Simulation summary

La2ScAlO6 in #187, on the lattice of Y2ScAlO6 / MACE-MPA-0 (machine-learned potential) / lowest ω_opt(Γ) (< 0 if imaginary) 84.53 1/cm
IrAgCuIn in #47 / vdW-DF-cx / lowest ω_opt(Γ) (< 0 if imaginary) 107.8 1/cm
B2 MgAg, +3% uniaxial strain along [110] / EAM (force field) / lowest ω_opt(Γ) (< 0 if imaginary) 216.0 1/cm
FeAg in #123 / PBE / lowest ω_opt(Γ) (< 0 if imaginary) 141.4 1/cm
AlAs in P63mc, on the lattice of AlP / MACE-MPA-0 (machine-learned potential) / lowest ω_opt(Γ) (< 0 if imaginary) 49.73 1/cm
Zn4SeTe3 in #156 / PET-OMAD-S (machine-learned potential) / lowest ω_opt(Γ) (< 0 if imaginary) 33.76 1/cm
wurtzite AlN in P63mc / LDA / lowest ω_opt(Γ) (< 0 if imaginary) 238.5 1/cm
TaCoAl in #65 / EAM (force field) (remark: doubtful: it relaxed to a cell whose proportions differ from the given one's by over 8%) / lowest ω_opt(Γ) (< 0 if imaginary) 101.3 1/cm
ScInN2 in #166 / PBEsol / lowest ω_opt(Γ) (< 0 if imaginary) 133.3 1/cm / mean high-frequency relative permittivity 9.093
alpha-quartz silica / PBEsol / lowest ω_opt(Γ) (< 0 if imaginary) 121.4 1/cm / mean high-frequency relative permittivity 2.481 / long-wavelength refractive index n∞ averaged over polarisation directions 1.575 / Δn (ne − no) 0.010 [measured: electronic permittivity = 2.4 (α-quartz), refractive index = 1.544 (quartz, optical frequencies), size of the birefringence = 0.009 (quartz, amethyst quartz)]
MgBi in P-6m2, +2% biaxial strain in the (0001) plane / PBEsol / lowest ω_opt(Γ) (< 0 if imaginary) 121.7 1/cm
stibiocolumbite (SbNbO4), +0.5% biaxial strain in the (001) plane / r²SCAN / lowest ω_opt(Γ) (< 0 if imaginary) 41.86 1/cm / mean high-frequency relative permittivity 5.568 / long-wavelength refractive index n∞ averaged over polarisation directions 2.360 [measured: unstrained SbNbO4 (stibiocolumbite, Pna21): refractive index = 2.3977 (single crystal, at 589 nm, least principal value)]
rock-salt titanium nitride in #225, +0.75% uniaxial strain along [110] / PET-OMAD-S (machine-learned potential) / lowest ω_opt(Γ) (< 0 if imaginary) 528.4 1/cm
V2ZnAl in #123 / SevenNet-l3i5 (machine-learned potential) / lowest ω_opt(Γ) (< 0 if imaginary) 144.2 1/cm
Fe4Co3Pt in #123 / EAM (force field) (remark: doubtful: it relaxed to a cell whose proportions differ from the given one's by over 8%) / lowest ω_opt(Γ) (< 0 if imaginary) 81.44 1/cm
MoSSe in #186, +1.6% biaxial strain in the (0001) plane / GFN1-xTB (tight binding) (remark: doubtful: it relaxed to a cell whose proportions differ from the given one's by over 8%) / lowest ω_opt(Γ) (< 0 if imaginary) 15.54 1/cm
Al3In in #221, +1.5% biaxial strain in the (111) plane, other dimensions held / PBE / lowest ω_opt(Γ) (< 0 if imaginary) 62.82 1/cm
BaInO2I in #63 / SevenNet-0 (machine-learned potential) / lowest ω_opt(Γ) (< 0 if imaginary) 48.40 1/cm
WAsBr, isolated sheet, +2% biaxial strain in its plane / r²SCAN / lowest ω_opt(Γ) (< 0 if imaginary) 136.0 1/cm
Zr3Si3N8 in #174, on the lattice of Ti3Si3N8 / PBE / lowest ω_opt(Γ) (< 0 if imaginary) -367.1 1/cm / mean high-frequency relative permittivity 6.465
Cd2SSe in #123, +1.6% uniaxial strain along [001], other dimensions held / PBEsol+D3 / lowest ω_opt(Γ) (< 0 if imaginary) 41.17 1/cm
phenacite-type germanium nitride, +3% biaxial strain in the (0001) plane / PBEsol / lowest ω_opt(Γ) (< 0 if imaginary) 106.0 1/cm / mean high-frequency relative permittivity 5.469
Ba2SbI in #123, +1.6% biaxial strain in the (001) plane / PBE / lowest ω_opt(Γ) (< 0 if imaginary) 34.33 1/cm
hexagonal cadmium telluride in #186, +1% uniaxial strain along [1-100] / PBEsol / lowest ω_opt(Γ) (< 0 if imaginary) 27.47 1/cm
SnSiC2 in #160 / PET-MAD-S 1.6+D3(BJ) (machine-learned potential) / lowest ω_opt(Γ) (< 0 if imaginary) 174.9 1/cm
Na2MgSn in #194 / PBE / lowest ω_opt(Γ) (< 0 if imaginary) 48.33 1/cm
Ta2Mo2Ge3Si5 in Amm2 / MACE-MPA-0 (machine-learned potential) / lowest ω_opt(Γ) (< 0 if imaginary) 92.43 1/cm
ZrNbO4 in #115 / PET-OMat-S (machine-learned potential) / lowest ω_opt(Γ) (< 0 if imaginary) 111.7 1/cm
chalcopyrite LiInTe2 in I-42d, +4.5% biaxial strain in the (001) plane, other dimensions held / PBE / lowest ω_opt(Γ) (< 0 if imaginary) 48.31 1/cm
InGaAs2 in #160, on the lattice of InGaP2 / revPBE+D3(BJ) / lowest ω_opt(Γ) (< 0 if imaginary) 24.03 1/cm
Au2WS4 in #111, -1.5% uniaxial strain along [110] / PBE+D3(BJ) / lowest ω_opt(Γ) (< 0 if imaginary) 35.47 1/cm
ScNbO4 (scandium niobate) in #115, at 3 GPa / PET-OMat-S (machine-learned potential) / lowest ω_opt(Γ) (< 0 if imaginary) -126.2 1/cm